When CdIr2B2 in I4/mmm is calculated with r²SCAN, the atomic volume is 12.4 Å³/atom.